First-principles data

According to r²SCAN+rVV10, CsNaTiS3 (space group Cmcm) has a crystal density of 3.18 g/cm³, an energy relative to competing phases of 5 meV/atom and a cohesive energy of 4.26 eV per atom.